{"formula": "tetragonal Ga5PtCo4", "sg": "P4/mmm", "xc": "r2SCAN meta-GGA", "11 component of the elastic stiffness tensor in Voigt notation [GPa]": 230, "12 component of the elastic stiffness tensor in Voigt notation [GPa]": 166, "13 component of the elastic stiffness tensor in Voigt notation [GPa]": 155, "33 component of the elastic stiffness tensor in Voigt notation [GPa]": 271, "44 component of the elastic stiffness tensor in Voigt notation [GPa]": 93.0, "66 component of the elastic stiffness tensor in Voigt notation [GPa]": 102}
{"formula": "monoclinic Zr2In2MnSe6", "sg": "C2/m", "xc": "r²SCAN+rVV10", "11 component of the elastic stiffness tensor in Voigt notation [GPa]": 84.3, "12 component of the elastic stiffness tensor in Voigt notation [GPa]": 24.3, "13 component of the elastic stiffness tensor in Voigt notation [GPa]": 19.9, "22 component of the elastic stiffness tensor in Voigt notation [GPa]": 75.0, "23 component of the elastic stiffness tensor in Voigt notation [GPa]": 14.1, "33 component of the elastic stiffness tensor in Voigt notation [GPa]": 57.1}
{"formula": "hexagonal GaAu2Mg3Y3", "sg": "P-62m", "xc": "r2SCAN meta-GGA", "11 component of the elastic stiffness tensor in Voigt notation [GPa]": 97.5, "12 component of the elastic stiffness tensor in Voigt notation [GPa]": 41.8, "13 component of the elastic stiffness tensor in Voigt notation [GPa]": 74.0, "33 component of the elastic stiffness tensor in Voigt notation [GPa]": 73.6, "44 component of the elastic stiffness tensor in Voigt notation [GPa]": 52.5}
{"formula": "triclinic NaCuI3O9", "sg": "P-1", "xc": "r2SCAN meta-GGA", "24 component of the elastic stiffness tensor in Voigt notation [GPa]": 8.9, "25 component of the elastic stiffness tensor in Voigt notation [GPa]": 5.5, "26 component of the elastic stiffness tensor in Voigt notation [GPa]": -2.7, "34 component of the elastic stiffness tensor in Voigt notation [GPa]": 1.6, "35 component of the elastic stiffness tensor in Voigt notation [GPa]": -5.9, "36 component of the elastic stiffness tensor in Voigt notation [GPa]": -2.0}
{"formula": "BaCuAs", "sg": "P-6m2", "xc": "r²SCAN+rVV10", "11 component of the elastic stiffness tensor in Voigt notation [GPa]": 125, "12 component of the elastic stiffness tensor in Voigt notation [GPa]": 37.7, "13 component of the elastic stiffness tensor in Voigt notation [GPa]": 27.1, "33 component of the elastic stiffness tensor in Voigt notation [GPa]": 108, "44 component of the elastic stiffness tensor in Voigt notation [GPa]": 32.9}
{"formula": "Cs2YbFe(CN)6", "sg": "Fm-3m", "xc": "r2SCAN meta-GGA", "11 component of the elastic stiffness tensor in Voigt notation [GPa]": 131, "12 component of the elastic stiffness tensor in Voigt notation [GPa]": 6.9, "44 component of the elastic stiffness tensor in Voigt notation [GPa]": 4.2}
{"formula": "monoclinic C8H16N2O6Zn", "sg": "P2_1/c", "xc": "r²SCAN+rVV10", "46 component of the elastic stiffness tensor in Voigt notation [GPa]": -1.1}
{"formula": "orthorhombic AgSb2Te3", "sg": "Immm", "xc": "r²SCAN+rVV10", "44 component of the elastic stiffness tensor in Voigt notation [GPa]": 10.9, "55 component of the elastic stiffness tensor in Voigt notation [GPa]": 40.0, "66 component of the elastic stiffness tensor in Voigt notation [GPa]": 12.1}
{"formula": "orthorhombic CrInZnSe4", "sg": "Imma", "xc": "r2SCAN meta-GGA", "44 component of the elastic stiffness tensor in Voigt notation [GPa]": 40.5, "55 component of the elastic stiffness tensor in Voigt notation [GPa]": 40.4, "66 component of the elastic stiffness tensor in Voigt notation [GPa]": 20.9}
{"formula": "monoclinic AuAg2Mg2", "sg": "C2/m", "xc": "r2SCAN meta-GGA", "46 component of the elastic stiffness tensor in Voigt notation [GPa]": -3.7}
{"formula": "Mg2PN3", "sg": "Cmc21", "xc": "r2SCAN meta-GGA", "11 component of the elastic stiffness tensor in Voigt notation [GPa]": 315, "12 component of the elastic stiffness tensor in Voigt notation [GPa]": 111, "13 component of the elastic stiffness tensor in Voigt notation [GPa]": 102, "22 component of the elastic stiffness tensor in Voigt notation [GPa]": 294, "23 component of the elastic stiffness tensor in Voigt notation [GPa]": 117, "33 component of the elastic stiffness tensor in Voigt notation [GPa]": 211}
{"formula": "orthorhombic In2S3", "sg": "Cmc2_1", "xc": "r²SCAN+rVV10", "11 component of the elastic stiffness tensor in Voigt notation [GPa]": 97.5, "12 component of the elastic stiffness tensor in Voigt notation [GPa]": 24.9, "13 component of the elastic stiffness tensor in Voigt notation [GPa]": 39.3, "22 component of the elastic stiffness tensor in Voigt notation [GPa]": 41.6, "23 component of the elastic stiffness tensor in Voigt notation [GPa]": 12.5, "33 component of the elastic stiffness tensor in Voigt notation [GPa]": 123}
{"formula": "orthorhombic InPt5Sc6", "sg": "Cmmm", "xc": "r2SCAN meta-GGA", "11 component of the elastic stiffness tensor in Voigt notation [GPa]": 201, "12 component of the elastic stiffness tensor in Voigt notation [GPa]": 95.8, "13 component of the elastic stiffness tensor in Voigt notation [GPa]": 111, "22 component of the elastic stiffness tensor in Voigt notation [GPa]": 183, "23 component of the elastic stiffness tensor in Voigt notation [GPa]": 104, "33 component of the elastic stiffness tensor in Voigt notation [GPa]": 168}
{"formula": "triclinic C12H32N2O20P4Sn6", "sg": "P-1", "xc": "r²SCAN+rVV10", "45 component of the elastic stiffness tensor in Voigt notation [GPa]": 4.2, "46 component of the elastic stiffness tensor in Voigt notation [GPa]": 6.3, "56 component of the elastic stiffness tensor in Voigt notation [GPa]": 0.2}
{"formula": "monoclinic PdPrSi", "sg": "P2_1/c", "xc": "r2SCAN meta-GGA", "11 component of the elastic stiffness tensor in Voigt notation [GPa]": 154, "12 component of the elastic stiffness tensor in Voigt notation [GPa]": 71.8, "13 component of the elastic stiffness tensor in Voigt notation [GPa]": 71.3, "22 component of the elastic stiffness tensor in Voigt notation [GPa]": 153, "23 component of the elastic stiffness tensor in Voigt notation [GPa]": 78.4, "33 component of the elastic stiffness tensor in Voigt notation [GPa]": 169}
{"formula": "hexagonal AlZnTa4C2", "sg": "P-6m2", "xc": "r2SCAN meta-GGA", "11 component of the elastic stiffness tensor in Voigt notation [GPa]": 353, "12 component of the elastic stiffness tensor in Voigt notation [GPa]": 134, "13 component of the elastic stiffness tensor in Voigt notation [GPa]": 129, "33 component of the elastic stiffness tensor in Voigt notation [GPa]": 310, "44 component of the elastic stiffness tensor in Voigt notation [GPa]": 125}
{"formula": "CoRh3As4", "sg": "Pm", "xc": "r2SCAN meta-GGA", "11 component of the elastic stiffness tensor in Voigt notation [GPa]": 269, "12 component of the elastic stiffness tensor in Voigt notation [GPa]": 118, "13 component of the elastic stiffness tensor in Voigt notation [GPa]": 118, "22 component of the elastic stiffness tensor in Voigt notation [GPa]": 245, "23 component of the elastic stiffness tensor in Voigt notation [GPa]": 118, "33 component of the elastic stiffness tensor in Voigt notation [GPa]": 222}
{"formula": "triclinic In2ZnSe2S2", "sg": "P1", "xc": "r²SCAN+rVV10", "24 component of the elastic stiffness tensor in Voigt notation [GPa]": -5.1, "25 component of the elastic stiffness tensor in Voigt notation [GPa]": -0.1, "26 component of the elastic stiffness tensor in Voigt notation [GPa]": -0.5, "34 component of the elastic stiffness tensor in Voigt notation [GPa]": -5.4, "35 component of the elastic stiffness tensor in Voigt notation [GPa]": 0.0, "36 component of the elastic stiffness tensor in Voigt notation [GPa]": 0.1}
{"formula": "rhombohedral NbBa3NaO6", "sg": "R-3c", "xc": "r2SCAN meta-GGA", "11 component of the elastic stiffness tensor in Voigt notation [GPa]": 160, "12 component of the elastic stiffness tensor in Voigt notation [GPa]": 78.0, "13 component of the elastic stiffness tensor in Voigt notation [GPa]": 50.5, "33 component of the elastic stiffness tensor in Voigt notation [GPa]": 156, "44 component of the elastic stiffness tensor in Voigt notation [GPa]": 39.3, "14 component of the elastic stiffness tensor in Voigt notation [GPa]": -3.6}
{"formula": "monoclinic HgRbSbSe3", "sg": "P2_1/c", "xc": "r²SCAN+rVV10", "46 component of the elastic stiffness tensor in Voigt notation [GPa]": -3.0}
{"formula": "RhAuZn", "sg": "P63/mmc", "xc": "r2SCAN meta-GGA", "11 component of the elastic stiffness tensor in Voigt notation [GPa]": 231, "12 component of the elastic stiffness tensor in Voigt notation [GPa]": 175, "13 component of the elastic stiffness tensor in Voigt notation [GPa]": 112, "33 component of the elastic stiffness tensor in Voigt notation [GPa]": 302, "44 component of the elastic stiffness tensor in Voigt notation [GPa]": 29.2}
{"formula": "cubic GaCuHfSc", "sg": "F-43m", "xc": "r2SCAN meta-GGA", "11 component of the elastic stiffness tensor in Voigt notation [GPa]": 143, "12 component of the elastic stiffness tensor in Voigt notation [GPa]": 97.2, "44 component of the elastic stiffness tensor in Voigt notation [GPa]": 68.9}
{"formula": "monoclinic Ta2TeSe2", "sg": "P2_1/m", "xc": "r2SCAN meta-GGA", "46 component of the elastic stiffness tensor in Voigt notation [GPa]": 10.6}
{"formula": "tetragonal Sn5AgSb4", "sg": "I4/mmm", "xc": "r²SCAN+rVV10", "11 component of the elastic stiffness tensor in Voigt notation [GPa]": 94.2, "12 component of the elastic stiffness tensor in Voigt notation [GPa]": 60.5, "13 component of the elastic stiffness tensor in Voigt notation [GPa]": 21.9, "33 component of the elastic stiffness tensor in Voigt notation [GPa]": 133, "44 component of the elastic stiffness tensor in Voigt notation [GPa]": 5.9, "66 component of the elastic stiffness tensor in Voigt notation [GPa]": 59.4}
{"formula": "orthorhombic FeS", "sg": "Cmme", "xc": "r²SCAN+rVV10", "11 component of the elastic stiffness tensor in Voigt notation [GPa]": 126, "12 component of the elastic stiffness tensor in Voigt notation [GPa]": 6.1, "13 component of the elastic stiffness tensor in Voigt notation [GPa]": 15.0, "22 component of the elastic stiffness tensor in Voigt notation [GPa]": 120, "23 component of the elastic stiffness tensor in Voigt notation [GPa]": 16.9, "33 component of the elastic stiffness tensor in Voigt notation [GPa]": 29.2}
{"formula": "tetragonal NiLaAs2", "sg": "I-4m2", "xc": "r2SCAN meta-GGA", "11 component of the elastic stiffness tensor in Voigt notation [GPa]": 171, "12 component of the elastic stiffness tensor in Voigt notation [GPa]": 73.6, "13 component of the elastic stiffness tensor in Voigt notation [GPa]": 62.2, "33 component of the elastic stiffness tensor in Voigt notation [GPa]": 157, "44 component of the elastic stiffness tensor in Voigt notation [GPa]": 66.6, "66 component of the elastic stiffness tensor in Voigt notation [GPa]": 69.3}
{"formula": "monoclinic Ir2InO6", "sg": "P2_1/m", "xc": "r2SCAN meta-GGA", "44 component of the elastic stiffness tensor in Voigt notation [GPa]": 107, "55 component of the elastic stiffness tensor in Voigt notation [GPa]": 92.7, "66 component of the elastic stiffness tensor in Voigt notation [GPa]": 99.9, "15 component of the elastic stiffness tensor in Voigt notation [GPa]": 0.8, "25 component of the elastic stiffness tensor in Voigt notation [GPa]": 6.3, "35 component of the elastic stiffness tensor in Voigt notation [GPa]": -4.9}
{"formula": "monoclinic Sc6GeP2Se3", "sg": "C2/m", "xc": "r2SCAN meta-GGA", "11 component of the elastic stiffness tensor in Voigt notation [GPa]": 193, "12 component of the elastic stiffness tensor in Voigt notation [GPa]": 35.6, "13 component of the elastic stiffness tensor in Voigt notation [GPa]": 39.4, "22 component of the elastic stiffness tensor in Voigt notation [GPa]": 169, "23 component of the elastic stiffness tensor in Voigt notation [GPa]": 67.2, "33 component of the elastic stiffness tensor in Voigt notation [GPa]": 162}
{"formula": "monoclinic Au4CuMn", "sg": "C2/m", "xc": "r2SCAN meta-GGA", "11 component of the elastic stiffness tensor in Voigt notation [GPa]": 166, "12 component of the elastic stiffness tensor in Voigt notation [GPa]": 138, "13 component of the elastic stiffness tensor in Voigt notation [GPa]": 120, "22 component of the elastic stiffness tensor in Voigt notation [GPa]": 149, "23 component of the elastic stiffness tensor in Voigt notation [GPa]": 137, "33 component of the elastic stiffness tensor in Voigt notation [GPa]": 164}
{"formula": "monoclinic Al2Ag4Ba3", "sg": "C2/m", "xc": "r2SCAN meta-GGA", "11 component of the elastic stiffness tensor in Voigt notation [GPa]": 45.3, "12 component of the elastic stiffness tensor in Voigt notation [GPa]": 23.5, "13 component of the elastic stiffness tensor in Voigt notation [GPa]": 22.2, "22 component of the elastic stiffness tensor in Voigt notation [GPa]": 72.6, "23 component of the elastic stiffness tensor in Voigt notation [GPa]": 21.5, "33 component of the elastic stiffness tensor in Voigt notation [GPa]": 55.2}
{"formula": "YRuBN", "sg": "P4/nmm", "xc": "r2SCAN meta-GGA", "11 component of the elastic stiffness tensor in Voigt notation [GPa]": 298, "12 component of the elastic stiffness tensor in Voigt notation [GPa]": 170, "13 component of the elastic stiffness tensor in Voigt notation [GPa]": 140, "33 component of the elastic stiffness tensor in Voigt notation [GPa]": 401, "44 component of the elastic stiffness tensor in Voigt notation [GPa]": 98.7, "66 component of the elastic stiffness tensor in Voigt notation [GPa]": 87.4}
{"formula": "monoclinic Ga9Rh2", "sg": "Pc", "xc": "r2SCAN meta-GGA", "11 component of the elastic stiffness tensor in Voigt notation [GPa]": 181, "12 component of the elastic stiffness tensor in Voigt notation [GPa]": 72.3, "13 component of the elastic stiffness tensor in Voigt notation [GPa]": 43.9, "22 component of the elastic stiffness tensor in Voigt notation [GPa]": 182, "23 component of the elastic stiffness tensor in Voigt notation [GPa]": 70.3, "33 component of the elastic stiffness tensor in Voigt notation [GPa]": 176}